DFT results

tetragonal Pt2CuAl (space group P4/mmm, No. 123), +3.6% uniaxial strain along [001]
functional: DFT (PBEsol)
remark: without LO-TO splitting
highest phonon wavenumber at q = 0 (without LO–TO splitting): 251 cm^-1

Na4IrO4 (space group I4/m), at 10 GPa
functional: PET-OMAD-S (machine-learned potential)
remark: without LO-TO splitting
highest phonon wavenumber at q = 0 (without LO–TO splitting): 746 cm^-1